Calculations on a dilute As solute in PtGe2 (Fm-3m) with r2SCAN meta-GGA yield a heat of solution of As on Ge's site of 0.32 eV, a heat of solution of As on Ge's site at saturation of 0.72 eV and a change of volume by one atom of As on Ge's site of 1.8 Å³.